Within LDA, TaNb$_{2}$Mo$_{5}$ (space group No. 139) is found to have a mean density of states in a window of roughly ±0.2 eV centred on E$_{F}$ of 0.520 states/eV per atom. InAu$_{2}$Sb (space group No. 166) (+0.8% uniaxial strain along [1-100]) was studied in mBEEF, where its mean density of states in a window of roughly ±0.2 eV centred on E$_{F}$ equals 0.428 states/eV per atom, its average v$_{F}$ equals 11.29 10⁵ m/s, its total energy per atom referenced to zero strain equals 0.094 meV atom⁻¹ and its applied uniaxial stress (σ > 0 for tension) equals 0.250 GPa. Within TM, Sc$_{2}$WB$_{6}$ (space group No. 191) is found to have a mean density of states in a window of roughly ±0.2 eV centred on E$_{F}$ of 0.114 states/eV per atom. Within LAK, Nb$_{2}$TiSiC$_{4}$ (space group No. 156) (+4.5% shear strain between [1-100] and [0001]) is found to have a mean density of states in a window of roughly ±0.2 eV centred on E$_{F}$ of 0.412 states/eV per atom. Within vdW-DF-C09, LiBa$_{2}$TiO$_{6}$ (space group No. 225) (remark: doubtful: a missing or small moment may come from starting with too little spin, or none) is found to have a mean density of states in a window of roughly ±0.2 eV centred on E$_{F}$ of 1.372 states/eV per atom and a maximum site-projected spin moment of 0.000 Bohr magnetons. Within r2SCAN+D3(BJ), InGa$_{2}$PSb$_{2}$ (space group No. 156) is found to have a mean density of states in a window of roughly ±0.2 eV centred on E$_{F}$ of 0.074 states/eV per atom. Within r2SCAN+rVV10+SOC, Sr$_{2}$PdZn (space group No. 160) is found to have a mean density of states in a window of roughly ±0.2 eV centred on E$_{F}$ of 0.569 states/eV per atom. Within PBEsol, Au$_{4}$CuSi (space group No. 65) is found to have a mean density of states in a window of roughly ±0.2 eV centred on E$_{F}$ of 0.305 states/eV per atom, a direction-averaged Drude plasma frequency of 7.282 eV and a direction-averaged resistivity scaling figure of merit (ρ$_{0λ}$) of 9.371 10⁻¹⁶ Ω m². Within PBEsol+U, Rb2MnI5Br (space group I4mm) is found to have a mean density of states in a window of roughly ±0.2 eV centred on E$_{F}$ of 0.543 states/eV per atom, a degree of spin polarisation around E$_{F}$ of 38.15 % and a maximum site-projected spin moment of 4.088 Bohr magnetons. Within r2SCAN, Mn2CoIn (space group F-43m) (remark: not the ground state) is found to have a mean density of states in a window of roughly ±0.2 eV centred on E$_{F}$ of 0.792 states/eV per atom, an average v$_{F}$ of 3.140 10⁵ m/s, a degree of spin polarisation around E$_{F}$ of -50.61 % and a maximum site-projected spin moment of 3.809 Bohr magnetons. Within N12-SX, V (space group No. 229) (started as bcc) is found to have a mean density of states in a window of roughly ±0.2 eV centred on E$_{F}$ of 1.184 states/eV per atom and an average v$_{F}$ of 6.092 10⁵ m/s. Within PBEsol, La$_{2}$Pd$_{2}$SiAs (space group No. 187) is found to have a mean density of states in a window of roughly ±0.2 eV centred on E$_{F}$ of 0.570 states/eV per atom, an arithmetic mean of the Voigt and Reuss shear moduli of 36.25 GPa, a VRH-averaged elastic modulus E of 97.12 GPa, a C$_{11}$ of 173.6 GPa, a C$_{12}$ of 106.8 GPa and a C$_{13}$ of 68.61 GPa. Within BLYP, LaPt2Ag3 (space group P6/mmm) is found to have a mean density of states in a window of roughly ±0.2 eV centred on E$_{F}$ of 0.293 states/eV per atom. AlBiS$_{2}$ (space group No. 13) was studied in HSE06, where its mean density of states in a window of roughly ±0.2 eV centred on E$_{F}$ equals 0.086 states/eV per atom. Ca2Ag3La (space group P4/mmm) (on the lattice of Ca2Mg3La) was studied in SCAN+rVV10, where its mean density of states in a window of roughly ±0.2 eV centred on E$_{F}$ equals 0.721 states/eV per atom. NiPdIn$_{4}$ (space group No. 123) was studied in HSE06, where its mean density of states in a window of roughly ±0.2 eV centred on E$_{F}$ equals 0.310 states/eV per atom.